Computed values

Formula, Symmetry, Case, Theory, Remark, Result
HfSSe, P3m1, -, PBE, -, theoretical smallest direct gap 1.559 eV
Ca2ZrTiO4S2, I4mm, -, LDA, doubtful, electron effective mass 0.87 electron masses
In2Ga2NAs3, Pm, -, PET-OMat-S (machine-learned potential), -, bulk modulus 61 GPa
marcasite-type RuAs2, -, at 4 GPa, PBE, without LO-TO splitting, highest zone-center phonon 303 cm⁻¹
ordered Mg0.25Zn0.75O, P3m1, -1.2% biaxial strain in the (11-20) plane, PBEsol, -, lowest optical phonon at the zone centre (negative if imaginary) 69.73 cm⁻¹
CdCuAl4O8, F-43m, -, PBEsol, -, largest spin moment on one atom 0.601 μB
PbFe2TiO6, R3, -, PBE+U, -, largest spin moment on one atom 4.136 μB
GaIn2AlO6, R3, -, PBEsol, -, theoretical band gap 2.1 eV
Pb2HgS2Se, P3m1, -, PET-MAD-S 1.6 (machine-learned potential), -, lowest optical phonon at the zone centre (negative if imaginary) 41.80 cm⁻¹
ZrTi2Nb2N5, R3m, -3.6% uniaxial strain along [0001], r²SCAN, -, mean transverse strain 1.340 %
HfZr2SiO8, I-4, -, WC, -, theoretical smallest direct gap 4.036 eV
RuNiGe2, P21, -0.8% biaxial strain in the (010) plane, PBEsol, -, lattice constant a 4.658 Å; lattice constant b 4.800 Å; lattice constant c 4.697 Å; density 9.645 g/cm³; mean distance to the nearest neighbour 2.412 Å; shortest distance from Ru to its first shell of neighbours 2.422 Å
W3MoSSe7, P3m1, -, PBE+D3(BJ), -, formation energy -0.6 eV per atom
Li3BiTe3, R3c, -, PBEsol, -, formation energy -0.6 eV per atom
Y3LuO6, R3, -, HSE06, -, theoretical band gap 6.0 eV
Ba2AlTaO6, Fm-3m, started as Fm-3m, RPBE, -, volume 13 Å³ per atom